An atomically thin sheet of NiSe (nickel selenide) in R-3m, No. 166 (2-layer-thick film) was studied in rVV10, where its N(E) within ~0.2 eV of EF equals 0.871 states/eV per atom.
A gallium atom occupying a gold lattice site in WPt6Au in P4/mmm, No. 123 (substitution level 1/4) was studied in DFT (PBEsol), where its N(E) within ~0.4 eV of EF equals 0.665 states/eV per atom.
Within HSE06 hybrid DFT, a neutral missing palladium atom in Y3RhPd2InSn2 in Cm, No. 8 (27-atom host supercell) is found to have a N(E) within ~0.4 eV of EF of 0.413 states/eV per atom.
Within HSE06 hybrid DFT, Pb6STe4Se in Cm, No. 8 is found to have a formation energy of -0.5 eV atom⁻¹.
Within r²SCAN+D3(BJ)-ATM+SOC, a sodium atom occupying a bismuth lattice site (6-fold site) in laitakarite (Bi4Se3) in R-3m, No. 166 (substitution level 1/16) is found to have a ΔE_sub of -1.7 eV.
Rb2SSe2 in Cmc21 was studied in PET-OMat-S (machine-learned potential), where its bulk modulus B0 equals 11 GPa.
Mo substituting for Ta (site 2 of 3) in Ta3MnGa2C2 in P3m1 (1 in 12) was studied in r2SCAN meta-GGA (remark: doubtful), where its net spin magnetization integrated over the cell equals 11.77 μ_B.
ReSi5N8 in P1, No. 1 (intermediate defect pair) was studied in DFT-LDA, where its calculated energy separation between the highest filled and lowest empty states equals 0.439 eV.
Within r2SCAN meta-GGA, NbRu3Ge2(110) in P4/mmm, No. 123 (slab thickness = 8.5 Å) is found to have an average nearest-neighbor distance of 2.579 Å, a separation of the film's two opposite outermost atomic planes of 6.780 Å and a smallest interatomic separation of 2.498 Å.
Within DFT-LDA, NbAg in Pm-3m, No. 221 is found to have a mixing enthalpy (reference states: Nb and Ag, both in space group Im-3m) of 495.8 meV/atom.
A neutral Sc vacancy in Sc6Al2N in Fm-3m (36-atom cell, from the pure elements) was studied in DFT (PBEsol), where its formation energy E_f equals 2.2 eV.
A neutral Fe vacancy in Ra2FeTaO6 in Fm-3m (40-atom cell, from the pure elements) was studied in DFT (PBEsol) (remark: not the ground state), where its formation energy E_f equals 5.7 eV.
Ru2CuAl3(100) in P4/nmm, No. 129 (slab thickness = 6.3 Å) was studied in r2SCAN meta-GGA, where its N(E) within ~0.2 eV of EF equals 0.464 states/eV per atom.
Within r2SCAN meta-GGA, Al2InGa5As7Sb in Pm, No. 6 is found to have an average bond length from In to its 4 closest atoms of 2.643 Å and an average bond length from Al to its 4 closest atoms of 2.499 Å.
Within r2SCAN meta-GGA, a neutral Se vacancy (site 2 of 2) in Y6Ge2Se3S in P-1 (36-atom cell, from the pure elements) is found to have a formation energy E_f of 4.7 eV.
A phosphorus atom occupying an oxygen lattice site in CuO (cupric oxide) in P42/mmc, No. 131 (12.5% P substitution) was studied in PBEsol+DMFT, where its maximum dynamically screened moment of a d shell in the paramagnetic state equals 0.816 μ_B and its largest instantaneous d-shell moment m_inst equals 0.957 μ_B.
Within DFT (PBEsol), Ti2V2GaS8 in Imm2, No. 44 is found to have a cell volume per atom of 17 Å^3/atom.
Ag3SbSe3Te in R3m, No. 160 was studied in HSE06 hybrid DFT, where its calculated bandgap energy equals 1.6 eV.
Within AM05, La4PdAg3(110) in P4/mmm, No. 123 (slab thickness = 7.9 Å) (remark: doubtful: it includes the strain energy of another functional's geometry) is found to have a surface energy γ of 0.9 J/m².
SrFeRhP2 in I-4m2, No. 119 was studied in DFT (PBEsol), where its N(E) within ~0.4 eV of EF equals 0.458 states/eV per atom, its modulus of rigidity (Hill average) equals 55.97 GPa, its E_VRH equals 140.9 GPa, its elastic tensor component C11 equals 228.3 GPa, its elastic tensor component C12 equals 88.56 GPa and its elastic tensor component C13 equals 56.93 GPa.
N substituting for O (3-fold site) in LuBiO4 in C2/c (1 in 16) was studied in DFT (PBEsol), where its ΔE_sub equals 4.8 eV.
Within PBEsol+SOC, an iron atom occupying an aluminum lattice site in 2H-copper aluminum oxide in P63/mmc, No. 194 (substitution level 1/8) is found to have a net spin magnetization integrated over the cell of 4.969 μ_B, a largest single-site spin moment (m_max) of 3.886 μ_B and a largest magnitude of the atomic orbital moment μL of 0.042 μ_B.
A magnesium atom occupying a vanadium lattice site in VSe (vanadium monoselenide) in Cmcm, No. 63 (substitution level 1/16) was studied in DFT (PBEsol), where its net spin magnetization integrated over the cell equals 3 μ_B and its largest single-site spin moment (m_max) equals 2.154 μ_B.
Within r2SCAN meta-GGA, a tungsten atom occupying a plutonium lattice site in NaCl-type plutonium monobismuthide (substitution level 1/16) is found to have a N(E) within ~0.4 eV of EF of 1.385 states/eV per atom, a spin polarisation near the Fermi level of 93.93 % and a largest single-site spin moment (m_max) of 5.229 μ_B.